harmonic transition-state theory on optB88-vdW//rev-vdW-DF2 run on formation of cyclo[CH(Si)CHCHCHCH]* and H* from cyclo[CH(SiH)CHCHCHCH]* on the Si termination of PtSi(011) (lattice constants b < a < c) (remark: the same calculation in rev-vdW-DF2 missed its lab check on barriers) finished: lg(k_fwd/s⁻¹) at 200 °C = 7.3, lg(k_fwd/s⁻¹) at 300 °C = 8.4, lg(k_fwd/s⁻¹) at 400 °C = 9.1, log10 k_b (s⁻¹ per site, unit coverages) at 300 °C = 6.9
harmonic transition-state theory on rev-vdW-DF2 run on the reaction AlCl3* → AlCl2* + Cl* on Al/Co-terminated CoAl(110) (remark: this method missed its lab check on barriers; it probably has a faster way to split; DFT didn't follow the whole path) finished: lg(k_fwd/s⁻¹) at 200 °C = 8.6, lg(k_fwd/s⁻¹) at 300 °C = 9.3, lg(k_fwd/s⁻¹) at 400 °C = 9.8, log10 k_b (s⁻¹ per site, unit coverages) at 300 °C = 6.0, log10 of the reaction probability per incident gas molecule at 300 °C = 0.0
harmonic transition-state theory on optB88-vdW//rev-vdW-DF2 run on *Rh(CH₂CHCH₂)₃ → *Rh(CH₂CHCH₂)₂(CH₂CHCH) + *H on Rh(111) predosed with hydrogen to 5.1 atoms nm⁻², cell cross-section 1.57 nm^2 (remark: the same calculation in rev-vdW-DF2 missed its lab check on clean surfaces' barriers; may be too fast, as any rise to the separated fragments isn't counted) finished: lg(k_fwd/s⁻¹) at 200 °C = 7.2, lg(k_fwd/s⁻¹) at 300 °C = 8.2, lg(k_fwd/s⁻¹) at 400 °C = 8.9
harmonic transition-state theory on optB88-vdW//rev-vdW-DF2 run on surface reaction CH₂C(O)O_ads → CHC(O)O_ads + H_ads on single-crystal Ru(101̄5) (remark: the same calculation in rev-vdW-DF2 missed its lab check on barriers) finished: lg(k_fwd/s⁻¹) at 200 °C = 6.6, lg(k_fwd/s⁻¹) at 300 °C = 7.7, lg(k_fwd/s⁻¹) at 400 °C = 8.5, log10 k_b (s⁻¹ per site, unit coverages) at 300 °C = 7.0
harmonic transition-state theory on optB88-vdW//rev-vdW-DF2 run on the reaction Ta(N(CH3)2)5* → Ta(CH3NCH2)(N(CH3)2)4* + H* on Si-terminated TaSi2(10-12) (remark: the same calculation in rev-vdW-DF2 missed its lab check on barriers; the barrier may be too low, as DFT didn't follow the whole path) finished: lg(k_fwd/s⁻¹) at 200 °C = 9.8, lg(k_fwd/s⁻¹) at 300 °C = 10.5, lg(k_fwd/s⁻¹) at 400 °C = 11.0, log10 k_b (s⁻¹ per site, unit coverages) at 300 °C = 11.2, log10 of the reaction probability per incident gas molecule at 300 °C = 0.0
harmonic transition-state theory on rev-vdW-DF2 run on CH₃C(CH₃)N* → CH₃C(CH₂)N* + H* on the Al-terminated Al₃Ta(110) surface (remark: this method missed its lab check on barriers) finished: lg(k_fwd/s⁻¹) at 200 °C = 2.1, lg(k_fwd/s⁻¹) at 300 °C = 3.8, lg(k_fwd/s⁻¹) at 400 °C = 5.0, log10 k_b (s⁻¹ per site, unit coverages) at 300 °C = 9.4
harmonic transition-state theory on rev-vdW-DF2 run on CH₃CH(CH₃)O* → CH₃CHCH₃* + O* on the Al-terminated Al₃Ti(110) surface (remark: this method missed its lab check on barriers; the barrier may be too low, as DFT didn't follow the whole path) finished: lg(k_fwd/s⁻¹) at 200 °C = 6.8, lg(k_fwd/s⁻¹) at 300 °C = 8.0, lg(k_fwd/s⁻¹) at 400 °C = 8.8, log10 k_b (s⁻¹ per site, unit coverages) at 300 °C = 1.4
harmonic transition-state theory on r2SCAN+rVV10//rev-vdW-DF2 run on elementary step CH₃N(CH₃)CH₂C(CH₃)(O)O* + O* → CH₃N(CH₃)CHC(CH₃)(O)O* + OH* on Cu(111) (remark: the same calculation in rev-vdW-DF2 missed its lab check on barriers) finished: base-10 logarithm of the per-site forward rate constant in s⁻¹ at 200 °C and unit coverages = 2.1, base-10 logarithm of the per-site forward rate constant in s⁻¹ at 300 °C and unit coverages = 4.2, base-10 logarithm of the per-site forward rate constant in s⁻¹ at 400 °C and unit coverages = 5.8, log10 k_b (s⁻¹ per site, unit coverages) at 300 °C = 4.3
harmonic transition-state theory on RPBE//rev-vdW-DF2 run on the reaction TiF* → Ti* + F* on Si/Ti-terminated Ti5Si3(0001) (remark: its magnetic state may differ from rev-vdW-DF2's) finished: lg(k_fwd/s⁻¹) at 200 °C = 5.4, lg(k_fwd/s⁻¹) at 300 °C = 6.7, lg(k_fwd/s⁻¹) at 400 °C = 7.6
harmonic transition-state theory on r2SCAN+rVV10//rev-vdW-DF2 run on the reaction CHNH2* → NH2* + CH* on Mo/Si-terminated tetragonal MoSi2(110) (remark: the same calculation in rev-vdW-DF2 missed its lab check on barriers) finished: lg(k_fwd/s⁻¹) at 200 °C = 8.1, lg(k_fwd/s⁻¹) at 300 °C = 9.1, lg(k_fwd/s⁻¹) at 400 °C = 9.7, log10 k_b (s⁻¹ per site, unit coverages) at 300 °C = -5.3
harmonic transition-state theory on rev-vdW-DF2 run on dissociation of adsorbed SiH₃SiH₂SiH₂ into adsorbed SiH₃SiH₂ and adsorbed SiH₂ on the Ru/Si-terminated (110) surface of CsCl-type RuSi (remark: this method missed its lab check on barriers; an adsorbate has partly split; the barrier may be too low, as DFT didn't follow the whole path) finished: lg(k_fwd/s⁻¹) at 200 °C = 4.6, lg(k_fwd/s⁻¹) at 300 °C = 6.1, lg(k_fwd/s⁻¹) at 400 °C = 7.1
harmonic transition-state theory on RPBE//rev-vdW-DF2 run on the reaction MoCp(CO)2(NO)* → Mo(cyclo[CCHCHCHCH])(CO)2(NO)* + H* on Mo(110) precovered with 4.6 H per nm², 1.75 nm² cell (remark: the barrier may be too high, as the path starts above the reactants' lowest state; may be too fast, as any rise to the separated fragments isn't counted) finished: lg(k_fwd/s⁻¹) at 200 °C = -0.8, lg(k_fwd/s⁻¹) at 300 °C = 1.8, lg(k_fwd/s⁻¹) at 400 °C = 3.6, log10 of the reactive sticking probability at 300 °C, assuming no blocking by the layer = 0.0
harmonic transition-state theory on rev-vdW-DF2 run on CHOH(ads) → CH(ads) + OH(ads) on Ir(211) (remark: this method missed its lab check on barriers) finished: lg(k_fwd/s⁻¹) at 200 °C = 3.5, lg(k_fwd/s⁻¹) at 300 °C = 5.1, lg(k_fwd/s⁻¹) at 400 °C = 6.2, log10 k_b (s⁻¹ per site, unit coverages) at 300 °C = -1.0
harmonic transition-state theory on RPBE//rev-vdW-DF2 run on elementary step Mo(NH₂)(CO)₂* → Mo(NH)(CO)₂* + H* on β-Mo₂N(001) (Mo/N termination) (remark: the surface itself rearranges) finished: lg(k_fwd/s⁻¹) at 200 °C = -10.8, lg(k_fwd/s⁻¹) at 300 °C = -6.7, lg(k_fwd/s⁻¹) at 400 °C = -3.8
harmonic transition-state theory on r2SCAN+rVV10//rev-vdW-DF2 run on splitting of surface-bound SiHCl₃ into surface-bound SiHCl₂ and Cl on the Ni/Si-terminated (111) face of NiSi already carrying 2.6 adsorbed silicon atoms per square nanometer, cell cross-section 1.16 nm^2 (remark: the same calculation in rev-vdW-DF2 missed its lab check on clean surfaces' barriers) finished: lg(k_fwd/s⁻¹) at 200 °C = -1.0, lg(k_fwd/s⁻¹) at 300 °C = 1.3, lg(k_fwd/s⁻¹) at 400 °C = 3.0, log10 k_b (s⁻¹ per site, unit coverages) at 300 °C = -5.9, log10 of the reaction probability per incident gas molecule at 300 °C = -11.4
harmonic transition-state theory on optB88-vdW//rev-vdW-DF2 run on dissociation of adsorbed CH₃CH into CH₂CH* and H* on Si-terminated C54 TiSi₂(111) (remark: the same calculation in rev-vdW-DF2 missed its lab check on barriers) finished: lg(k_fwd/s⁻¹) at 200 °C = 7.0, lg(k_fwd/s⁻¹) at 300 °C = 8.0, lg(k_fwd/s⁻¹) at 400 °C = 8.7, log10 k_b (s⁻¹ per site, unit coverages) at 300 °C = 7.7
harmonic transition-state theory on r2SCAN+rVV10//rev-vdW-DF2 run on SiI₂N(C(CH₃)(NCH(CH₃)₂))(CH(CH₃)₂)* dissociation on Si-terminated NiSi₂(111) (forming SiIN(C(CH₃)(NCH(CH₃)₂))(CH(CH₃)₂)* + I*) (remark: the same calculation in rev-vdW-DF2 missed its lab check on barriers) finished: lg(k_fwd/s⁻¹) at 200 °C = 8.2, lg(k_fwd/s⁻¹) at 300 °C = 9.0, lg(k_fwd/s⁻¹) at 400 °C = 9.5, log10 k_b (s⁻¹ per site, unit coverages) at 300 °C = 3.5
harmonic transition-state theory on optB88-vdW//rev-vdW-DF2 run on transfer of one N(CH₃)₂ ligand from adsorbed Al(N(CH₃)₂)2(Me-amd) to the Al/Sc-terminated Al₃Sc(111) surface to leave adsorbed Al(N(CH₃)₂)(Me-amd), Me-amd: N,N'-dimethylacetamidinate (remark: the same calculation in rev-vdW-DF2 missed its lab check on barriers; the barrier may be too low, as DFT didn't follow the whole path) finished: lg(k_fwd/s⁻¹) at 200 °C = 9.0, lg(k_fwd/s⁻¹) at 300 °C = 9.6, lg(k_fwd/s⁻¹) at 400 °C = 10.1, log10 k_b (s⁻¹ per site, unit coverages) at 300 °C = 4.7, log10 of the reaction probability per incident gas molecule at 300 °C = 0.0
harmonic transition-state theory on optB88-vdW//rev-vdW-DF2 run on CH₃NH₂* → CH₃* + NH₂* on TaN(101̄1) (ε phase, N-term.) (remark: the same calculation in rev-vdW-DF2 missed its lab check on barriers) finished: lg(k_fwd/s⁻¹) at 200 °C = -3.4, lg(k_fwd/s⁻¹) at 300 °C = -0.6, lg(k_fwd/s⁻¹) at 400 °C = 1.4, log10 k_b (s⁻¹ per site, unit coverages) at 300 °C = -14.7, log10 of the reaction probability per incident gas molecule at 300 °C = -0.9
harmonic transition-state theory on rev-vdW-DF2 run on dissociation of adsorbed SiH₂ into SiH* and H* on Si-terminated t-WSi₂(112) (tetragonal) (remark: this method missed its lab check on barriers; the barrier may be too low, as DFT didn't follow the whole path) finished: lg(k_fwd/s⁻¹) at 200 °C = 7.1, lg(k_fwd/s⁻¹) at 300 °C = 8.1, lg(k_fwd/s⁻¹) at 400 °C = 8.8, log10 k_b (s⁻¹ per site, unit coverages) at 300 °C = 6.5
harmonic transition-state theory on optB88-vdW//rev-vdW-DF2 run on reaction C6H6* → cyclo[CCHCHCHCHCH]* + H* on Si-terminated TiSi(210) (axes b < c < a) (remark: the same calculation in rev-vdW-DF2 missed its lab check on barriers) finished: lg(k_fwd/s⁻¹) at 200 °C = 1.4, lg(k_fwd/s⁻¹) at 300 °C = 3.4, lg(k_fwd/s⁻¹) at 400 °C = 4.8, log10 k_b (s⁻¹ per site, unit coverages) at 300 °C = 5.4, log10 of the reaction probability per incident gas molecule at 300 °C = -5.9
harmonic transition-state theory on RPBE//rev-vdW-DF2 run on elementary step (CH₃)₃CNH₂* + O* → CH₃C(CH₂)(CH₃)NH₂* + OH* on W(110) finished: base-10 logarithm of the per-site forward rate constant in s⁻¹ at 200 °C and unit coverages = -4.7, base-10 logarithm of the per-site forward rate constant in s⁻¹ at 300 °C and unit coverages = -1.8, base-10 logarithm of the per-site forward rate constant in s⁻¹ at 400 °C and unit coverages = 0.3, log10 k_b (s⁻¹ per site, unit coverages) at 300 °C = 6.9
harmonic transition-state theory on RPBE//rev-vdW-DF2 run on Cu–I bond scission of CuI* to Cu* + I* over the Al termination of θ-CuAl₂(001) (remark: the saddle has no imaginary mode on a rigid slab; the surface itself rearranges) finished: lg(k_fwd/s⁻¹) at 200 °C = 7.5, lg(k_fwd/s⁻¹) at 300 °C = 8.3, lg(k_fwd/s⁻¹) at 400 °C = 8.9, log10 of the reaction probability per incident gas molecule at 300 °C = 0.0
harmonic transition-state theory on rev-vdW-DF2 run on CH₂NH₂* → CH₂NH* + H* on the Al-terminated RuAl(100) surface (remark: this method missed its lab check on barriers) finished: lg(k_fwd/s⁻¹) at 200 °C = 3.9, lg(k_fwd/s⁻¹) at 300 °C = 5.5, lg(k_fwd/s⁻¹) at 400 °C = 6.6, log10 k_b (s⁻¹ per site, unit coverages) at 300 °C = 7.0
harmonic transition-state theory on r2SCAN+rVV10//rev-vdW-DF2 run on decomposition of adsorbed CH₂NH to adsorbed CH₂ and adsorbed NH on Al/Ni-terminated NiAl(110) (remark: the same calculation in rev-vdW-DF2 missed its lab check on barriers) finished: lg(k_fwd/s⁻¹) at 200 °C = 4.0, lg(k_fwd/s⁻¹) at 300 °C = 5.7, lg(k_fwd/s⁻¹) at 400 °C = 6.9, log10 k_b (s⁻¹ per site, unit coverages) at 300 °C = 2.4, log10 of the reaction probability per incident gas molecule at 300 °C = -0.7